Crystal, Symmetry, Functional, Remark, ΔE_f [eV per atom]
Sn2GeSe3, P-3m1, PET-OMAD-S (machine-learned potential), -, -0.37
ordered HgS0.25Se0.25Te0.5, P-42m, PBEsol+D3(BJ), doubtful: it includes the strain energy of another functional's geometry, -0.11
Y4PTe3, Pm-3m, SevenNet-l3i5 (machine-learned potential), -, -1.36
ZrSi3C2Ge2, P3m1, PET-OMAD-S (machine-learned potential), -, 0.08
ZrSi5C6, R3, GGA-PBE, -, -0.16
ThAu2, P6/mmm, r²SCAN, -, -0.78
Sr2HfSnO6, P4/mmm, GGA-PBEsol, doubtful: it includes the strain energy of another functional's geometry, -2.91
ordered Sn0.5Ge0.5O2, Cmmm, GGA-PBEsol, doubtful: it includes the strain energy of another functional's geometry, -1.72
ordered KTa0.5Nb0.5O3, Fm-3m, SevenNet-0+D3(BJ) (machine-learned potential), -, -2.65
Ta3V3C2N, P3, DFT-LDA, doubtful: it includes the strain energy of another functional's geometry, -0.82
cubic Laves phase Mg2La, -, GGA-PBE, -, -0.13
ZrTa2Nb2N5, I4/mmm, GGA-PBEsol, -, -1.30
ordered Zr0.75Ti0.25N, Pm-3m, GGA-PBE, doubtful, -1.70
Sr2ZrRuO6, I4/m, DFT-LDA, doubtful: it includes the strain energy of another functional's geometry, -3.01
K3LaI6, Fm-3m, vdW-DF-cx, -, -1.77
LaAl2ScO6, P3m1, GGA-PBE, -, -2.76